Simulation summary

LDA on r2SCAN+rVV10 geometries run on m-HfO2 (111) slab in vacuum (P21/c, 5 cation layers), with 1 HF taken up on each face per 49 Å² cell (remark: not checked against measurements) finished: surface energy σ (mean of both faces, relative to the crystal and free HF at 0 K) = 0.81 J m-2, E_form from bulk monoclinic P21/c and free molecular HF at 0 K = 245.1 meV per cation, ΔE per adsorbed HF with respect to the clean film (negative when adsorption is favored) = -2.535 eV
LDA on r2SCAN+rVV10 geometries run on m-Hf0.5Zr0.5O2 (001) slab in vacuum (P21/c, 8 cation layers), Hf and Zr in alternate planes, with 2 × (O replaced by 2 F) on each face per 27 Å² cell (remark: not checked against measurements) finished: surface energy σ (mean of both faces, relative to the crystal and free HF and H2O at 0 K) = -1.03 J m-2, energy measured from bulk monoclinic (P21/c) and reservoirs of free HF and H2O at 0 K = -214.0 meV per cation, parent-crystal ΔE vs. bulk monoclinic (P21/c) = 0.3 meV per cation, ΔE per O → 2 F exchange vs. the bare slab (HF in, H2O out, negative if favorable) = -2.442 eV, vacuum-level difference ΔE_vac between the two sides (absolute value) = 0.08 eV